Computed values

* NH3 adlayer on the Si-terminated TiSi(210) surface (b < c < a), periodic surface cell of 0.97 square nanometres: rev-vdW-DF2 work function at a coverage of 7.2 per nm² 2.16 eV, mean Bader partial charge summed over each adsorbate, at 7.2 adsorbates per square nanometer -0.08 e, work function at a coverage of 8.2 per nm² 2.21 eV, mean Bader partial charge summed over each adsorbate, at 8.2 adsorbates per square nanometer -0.10 e
* an adlayer of CH2CHCHCH2 on Ir(111), 1.03 nm² cell: rev-vdW-DF2 work function at a coverage of 1.0 per nm² 4.93 eV, mean Bader partial charge summed over each adsorbate, at 1.0 adsorbates per square nanometer -0.14 e, work function at a coverage of 1.9 per nm² 4.53 eV, mean Bader partial charge summed over each adsorbate, at 1.9 adsorbates per square nanometer -0.25 e, work function at a coverage of 2.9 per nm² 4.43 eV, mean Bader partial charge summed over each adsorbate, at 2.9 adsorbates per square nanometer -0.32 e
* ruthenium in P63/mmc, self-supporting film (orientation (0001), thickness 0.85 nm), 4 monolayers: DFT (r2SCAN) (remark: this method missed its lab check on elements' work functions) workfunction ϕ 5.00 eV
* pseudomorphic Zn/Nb(110), 2 monolayers: r²SCAN+rVV10 electronic work function (EWF) 4.64 eV, closest film–substrate contact to Nb, first film layer 2.74 Å, q_Bader per atom (first layer) -0.23 e, size of the outermost atomic layer's Hirshfeld spin moment, per atom 0.00 Bohr magnetons
* copper in Fm-3m, unsupported Ø 1.15 nm nanowire with [110] axial orientation, made, 23 atoms in one repeat length: DFT (r2SCAN) (remark: this method missed its lab check on elements' work functions) workfunction ϕ 4.52 eV
* RuAl(110) + 16.0 H/nm² (adsorbed on the bare surface), in-plane supercell area: 1.00 nm2: r²SCAN+rVV10 (remark: r2SCAN+rVV10's magnetism here may be an artefact; this method missed its lab check on level shifts) electronic work function 5.01 eV, change in work function from the unmodified surface 0.18 eV
* scandium trialuminide in Pm-3m, self-supporting film (orientation (111), thickness 0.71 nm), thickness: 3 atomic layers, adsorbate: O (ordered, top side only), coverage: 3.5 atoms/nm²: DFT (r2SCAN) (remark: this method missed its lab check on elements' work functions) average work function of the top and bottom surfaces 4.29 eV
* adlayer of iPr-amd on Al-terminated θ-CuAl2(001), 1.83 nm² cell, iPr-amd: N,N'-diisopropylacetamidinate: rev-vdW-DF2 work function at a coverage of 0.5 per nm² 3.40 eV, mean Bader partial charge summed over each adsorbate, at 0.5 adsorbates per square nanometer -1.01 e, work function at a coverage of 1.1 per nm² 2.96 eV, mean Bader partial charge summed over each adsorbate, at 1.1 adsorbates per square nanometer -1.03 e, work function at a coverage of 1.6 per nm² 2.64 eV, mean Bader partial charge summed over each adsorbate, at 1.6 adsorbates per square nanometer -1.04 e